Simulation summary

formula & symmetry & functional & remark & formation energy referenced to the F$\bar{4}$3m phases of TiIrAs and TiCoAs [meV/atom] \\
\hline
Ti$_{2}$CoIrAs$_{2}$ & P$\bar{4}$m2, #115 & optB88-vdW & doubtful: it includes the strain energy of another functional's geometry & 21.49 \\
Ti4Co3IrAs4 & P-43m & r2SCAN+rVV10 & doubtful: it includes the strain energy of another functional's geometry & 22.96 \\